crystal  case  method  remark  result
pristine W(110)  reaction Hf(NMe2)4 → C8H23HfN4* + H* (by C-H scission; Hf(NMe2)4 = tetrakis(dimethylamido)hafnium) at a full inhibitor layer of ethanol (bound by EtOH → C2H5O* + ½ H2; 6.7 per nm²), less one molecule per cell,, in-plane cell area 1.48 nm², pressure of the gas 10 Pa  transition-state theory on r2SCAN+rVV10  not checked against measurements; assumes that the H is carried off; the reference layer relaxed to a lower form; with estimated vibrations  common logarithm of the net per-site reaction rate in s⁻¹ at 150 °C, competition from other reactions ignored -13.1; common logarithm of the net per-site reaction rate in s⁻¹ at 250 °C, competition from other reactions ignored -11.9; common logarithm of the net per-site reaction rate in s⁻¹ at 350 °C, competition from other reactions ignored -11.1
amorphous Al₂O₃ with 7.2×10¹⁴ OH/cm²  reaction Si2H6 → SiH2(SiH3)* + H*, in-plane cell area 1.11 nm², pressure of the gas 10 Pa  transition-state theory on ωB97M-V//r2SCAN+rVV10  r2SCAN+rVV10 missed its lab check on sticking probabilities; a lower path may exist; a product has no bond to the surface, and might desorb; includes a surface proton's move; one patch of a glass that a learned potential made; the product can fall back, so it assumes a further step that takes 1 s; the saddle may be that of another motion; the slab has a lower form; with estimated vibrations  common logarithm of the net per-site reaction rate in s⁻¹ at 150 °C, competition from other reactions ignored -10.2; common logarithm of the net per-site reaction rate in s⁻¹ at 250 °C, competition from other reactions ignored -10.2; common logarithm of the net per-site reaction rate in s⁻¹ at 350 °C, competition from other reactions ignored -10.7; common logarithm of the net per-site reaction rate in s⁻¹ at 450 °C, competition from other reactions ignored -11.1
a-Si₃N₄ with an areal density of 4.3 per nm² for NH₂ and 4.3 per nm² for NH  reaction C3H7Cl2Si* + H2 → C3H8Cl2Si + H* at a full inhibitor layer of trichloro(propyl)silane (bound by Si(nPr)Cl3 + H* → SiC3H7Cl2* + HCl; 2.6 per nm²), in-plane cell area 1.16 nm², pressure of the gas 10 Pa  transition-state theory on optB88-vdW//r2SCAN+rVV10  r2SCAN+rVV10 missed its lab check on layers' densities and losses; a higher saddle may lie on the way; its edge-sharing tetrahedra may be unusually reactive; one patch of a glass that a learned potential made; the loss may only thin the layer; the slab has a lower form  common logarithm of the net per-site reaction rate in s⁻¹ at 150 °C, competition from other reactions ignored -22.3; common logarithm of the net per-site reaction rate in s⁻¹ at 250 °C, competition from other reactions ignored -17.5; common logarithm of the net per-site reaction rate in s⁻¹ at 350 °C, competition from other reactions ignored -14.3; common logarithm of the net per-site reaction rate in s⁻¹ at 450 °C, competition from other reactions ignored -12.0
pristine Cu(111)  reaction [C5H4N]* + Ru(tmm)(CO)3 → [C5H4N]Ru(tmm)(CO)2* + CO (Ru(tmm)(CO)3 = tricarbonyl(trimethylenemethane)ruthenium) at a full inhibitor layer of pyridine (bound by pyridine → C5H4N* + ½ H2; 4.7 per nm²), less one molecule per cell,, in-plane cell area 1.48 nm², pressure of the gas 10 Pa  transition-state theory on optB88-vdW//r2SCAN+rVV10  not checked against measurements; from a constrained structure, not a true saddle; the final products' energy is unknown; with estimated vibrations  common logarithm of the net per-site reaction rate in s⁻¹ at 150 °C, competition from other reactions ignored -29.6; common logarithm of the net per-site reaction rate in s⁻¹ at 250 °C, competition from other reactions ignored -24.1; common logarithm of the net per-site reaction rate in s⁻¹ at 350 °C, competition from other reactions ignored -20.3
dried amorphous SiO2, with strained, exposed Si and 1.4 free OH per nm²  reaction SiCl4 → SiCl3* + Cl*, 1.45 nm² cell, gas at 10 Pa  transition-state theory on optB88-vdW//r2SCAN+rVV10  r2SCAN+rVV10 missed its lab check on sticking probabilities; one patch of a glass that a learned potential made; the slab has a lower form; with estimated vibrations  common logarithm of the net per-site reaction rate in s⁻¹ at 150 °C, competition from other reactions ignored -5.2; common logarithm of the net per-site reaction rate in s⁻¹ at 250 °C, competition from other reactions ignored -4.3; common logarithm of the net per-site reaction rate in s⁻¹ at 350 °C, competition from other reactions ignored -3.6; common logarithm of the net per-site reaction rate in s⁻¹ at 450 °C, competition from other reactions ignored -3.1
pristine Ru(0001)  reaction HfCp(NMe2)3 → C11H22HfN3* + H* (by C-H scission; HfCp(NMe2)3 = (cyclopentadienyl)tris(dimethylamido)hafnium) at a full inhibitor layer of diethyl sulfide (bound by Et2S → C2H5S* + C2H5*; 2.5 per nm²), less one molecule per cell,, in-plane cell area 1.57 nm², pressure of the gas 10 Pa  transition-state theory on optB88-vdW//r2SCAN+rVV10  not checked against measurements; assumes that the H is carried off; with estimated vibrations  common logarithm of the net per-site reaction rate in s⁻¹ at 150 °C, competition from other reactions ignored 3.7; common logarithm of the net per-site reaction rate in s⁻¹ at 250 °C, competition from other reactions ignored 2.7; common logarithm of the net per-site reaction rate in s⁻¹ at 350 °C, competition from other reactions ignored 1.2
amorphous WO₃ with 4.1 × 10¹⁴ OH/cm² (model of W native oxide)  reaction HfCpCl3 → Hf(C5H5)Cl2* + Cl* (HfCpCl3 = trichloro(cyclopentadienyl)hafnium), in-plane cell area 1.46 nm², pressure of the gas 10 Pa  transition-state theory on r2SCAN+rVV10  this method missed its lab check on sticking probabilities; one patch of a glass that a learned potential made; the product can fall back, so it assumes a further step that takes 1 s; with estimated vibrations  common logarithm of the net per-site reaction rate in s⁻¹ at 150 °C, competition from other reactions ignored -15.0; common logarithm of the net per-site reaction rate in s⁻¹ at 250 °C, competition from other reactions ignored -15.1; common logarithm of the net per-site reaction rate in s⁻¹ at 350 °C, competition from other reactions ignored -15.2; common logarithm of the net per-site reaction rate in s⁻¹ at 450 °C, competition from other reactions ignored -15.3
Si(100)-(2×1):H with one H per dimer atom  reaction Si-H* + MoCp2H2 → Si-MoH(C5H5)2* + H2 (MoCp2H2 = bis(cyclopentadienyl)dihydridomolybdenum), in-plane cell area 1.18 nm², pressure of the gas 10 Pa  transition-state theory on HSE06-D3(BJ)//r2SCAN+rVV10  r2SCAN+rVV10 missed its lab check on sticking probabilities; with estimated vibrations  common logarithm of the net per-site reaction rate in s⁻¹ at 150 °C, competition from other reactions ignored -12.2; common logarithm of the net per-site reaction rate in s⁻¹ at 250 °C, competition from other reactions ignored -10.0; common logarithm of the net per-site reaction rate in s⁻¹ at 350 °C, competition from other reactions ignored -8.5; common logarithm of the net per-site reaction rate in s⁻¹ at 450 °C, competition from other reactions ignored -7.4
bare Co(0001)  reaction Ru(EtCp)2 → C14H17Ru* + H* (by C-H scission; Ru(EtCp)2 = bis(ethylcyclopentadienyl)ruthenium) at a full inhibitor layer of acetic acid (bound by AcOH → C2H3O2* + ½ H2; 6.8 per nm²), 1.47 nm² cell, gas at 10 Pa  transition-state theory on rev-vdW-DF2//r2SCAN+rVV10  not checked against measurements; an unconfirmed saddle; assumes that the H is carried off; the inhibitors move aside, over an unknown barrier; with estimated vibrations  common logarithm of the net per-site reaction rate in s⁻¹ at 150 °C, competition from other reactions ignored -18.6; common logarithm of the net per-site reaction rate in s⁻¹ at 250 °C, competition from other reactions ignored -15.3; common logarithm of the net per-site reaction rate in s⁻¹ at 350 °C, competition from other reactions ignored -13.0
pristine Pt(111)  reaction HfCl4 → HfCl3* + Cl* at a full inhibitor layer of acetylacetone (enol) (bound by Hacac → C5H7O2* + ½ H2; 2.4 per nm²), in-plane cell area 1.67 nm², pressure of the gas 10 Pa  transition-state theory on r2SCAN+rVV10  not checked against measurements; the product can fall back, so it assumes a further step that takes 1 s; with estimated vibrations  common logarithm of the net per-site reaction rate in s⁻¹ at 150 °C, competition from other reactions ignored -6.7; common logarithm of the net per-site reaction rate in s⁻¹ at 250 °C, competition from other reactions ignored -7.3; common logarithm of the net per-site reaction rate in s⁻¹ at 350 °C, competition from other reactions ignored -8.1
bare TiN(100)  reaction Mo(NtBu)2(NMe2)2 → Mo(NtBu)2(NMe2)* + NMe2* (Mo(NtBu)2(NMe2)2 = bis(tert-butylimido)bis(dimethylamido)molybdenum) at a full inhibitor layer of bis(dimethylamino)dimethylsilane (bound by SiMe2(NMe2)2 → SiC4H12N* + C2H6N*; 1.1 per nm²), 1.78 nm² cell, gas at 10 Pa  transition-state theory on r2SCAN+rVV10  not checked against measurements; a product has no bond to the surface, and might desorb; the product can fall back, so it assumes a further step that takes 1 s; with estimated vibrations  common logarithm of the net per-site reaction rate in s⁻¹ at 150 °C, competition from other reactions ignored -16.5; common logarithm of the net per-site reaction rate in s⁻¹ at 250 °C, competition from other reactions ignored -17.0; common logarithm of the net per-site reaction rate in s⁻¹ at 350 °C, competition from other reactions ignored -17.3
hydroxylated m-ZrO₂(1̄11) with 4.5 bridging OH/nm²  reaction C3H9OSi* + H2O → C3H10OSi + OH* at a full inhibitor layer of (dimethylamino)trimethylsilane (bound by SiMe3(NMe2) + H* → SiC3H9* + C2H7N; 3.0 per nm²), in-plane cell area 1.33 nm², pressure of the gas 10 Pa  transition-state theory on r2SCAN+rVV10  this method missed its lab check on layers' densities and losses; a higher saddle may lie on the way  common logarithm of the net per-site reaction rate in s⁻¹ at 150 °C, competition from other reactions ignored -1.0; common logarithm of the net per-site reaction rate in s⁻¹ at 250 °C, competition from other reactions ignored 0.0; common logarithm of the net per-site reaction rate in s⁻¹ at 350 °C, competition from other reactions ignored 0.1; common logarithm of the net per-site reaction rate in s⁻¹ at 450 °C, competition from other reactions ignored 0.1
pristine Mo(110)  reaction HfCl4 → HfCl3* + Cl*, in-plane cell area 1.12 nm², pressure of the gas 10 Pa  transition-state theory on optB88-vdW//r2SCAN+rVV10  r2SCAN+rVV10 missed its lab check on sticking probabilities; an unconfirmed saddle; the product can fall back, so it assumes a further step that takes 1 s; the product is barely a minimum; with estimated vibrations  common logarithm of the net per-site reaction rate in s⁻¹ at 150 °C, competition from other reactions ignored -0.7; common logarithm of the net per-site reaction rate in s⁻¹ at 250 °C, competition from other reactions ignored -0.6; common logarithm of the net per-site reaction rate in s⁻¹ at 350 °C, competition from other reactions ignored -0.5; common logarithm of the net per-site reaction rate in s⁻¹ at 450 °C, competition from other reactions ignored -0.4
amorphous Ta₂O₅ with 4.7×10¹⁴ OH/cm²  reaction O-H* + HfCl4 → O-HfCl3* + HCl at a full inhibitor layer of aniline (bound by aniline + OH* → C6H6N* + H2O; 3.9 per nm²), less one molecule per cell,, in-plane cell area 1.27 nm², pressure of the gas 10 Pa  transition-state theory on ωB97M-V//r2SCAN+rVV10  not checked against measurements; one patch of a glass that a learned potential made; the slab has a lower form; with estimated vibrations  common logarithm of the net per-site reaction rate in s⁻¹ at 150 °C, competition from other reactions ignored 1.1; common logarithm of the net per-site reaction rate in s⁻¹ at 250 °C, competition from other reactions ignored 2.3; common logarithm of the net per-site reaction rate in s⁻¹ at 350 °C, competition from other reactions ignored 1.9
amorphous TiO₂ with 4.1×10¹⁴ OH/cm²  reaction O-H* + Ti(NMe2)4 → O-Ti(NMe2)3* + HNMe2 (Ti(NMe2)4 = tetrakis(dimethylamido)titanium) at a full inhibitor layer of bis(dimethylamino)dimethylsilane (bound by SiMe2(NMe2)2 + H* → SiC4H12N* + C2H7N; 2.0 per nm²), in-plane cell area 1.46 nm², pressure of the gas 10 Pa  transition-state theory on rev-vdW-DF2//r2SCAN+rVV10  not checked against measurements; one patch of a glass that a learned potential made; with estimated vibrations  common logarithm of the net per-site reaction rate in s⁻¹ at 150 °C, competition from other reactions ignored -5.1; common logarithm of the net per-site reaction rate in s⁻¹ at 250 °C, competition from other reactions ignored -5.3; common logarithm of the net per-site reaction rate in s⁻¹ at 350 °C, competition from other reactions ignored -5.4